Computed values

1. Bi2MgSnO6 (R3): r2SCANh cell volume per atom 13.3 Å^3/atom
2. SnEr₂C (Pmma), spin-paired calculation: r2SCAN meta-GGA cell volume per atom 21.6 Å^3/atom
3. HfS₂Cl₂ (C2/m): r2SCAN+D4 cell volume per atom 23.4 Å^3/atom
4. Mo₃AlMgLiO₁₂ (Pna2₁): HSE06 hybrid DFT cell volume per atom 15.2 Å^3/atom
5. Cr₂Nb₂C₃ (Cmcm): r2SCAN meta-GGA cell volume per atom 10.8 Å^3/atom
6. Cu₄Y₅La (P4/mmm): r2SCAN meta-GGA cell volume per atom 23.7 Å^3/atom
7. Hf3OsCu2 (P-3m1): r2SCAN meta-GGA cell volume per atom 16.9 Å^3/atom
8. ordered SrGa₁.₅Al₀.₅ (P6̄m2): r2SCAN meta-GGA cell volume per atom 26.2 Å^3/atom
9. Cu₃PTe₄ (Pmn2₁): r2SCAN+rVV10 cell volume per atom 25.1 Å^3/atom
10. Zr4TcZn3 (P4/mmm): r2SCAN meta-GGA cell volume per atom 18.3 Å^3/atom
11. CuPdSr (Pnma): r2SCAN meta-GGA cell volume per atom 21.2 Å^3/atom
12. LaAsO₃ (P2₁/m): HSE06 hybrid DFT cell volume per atom 14.1 Å^3/atom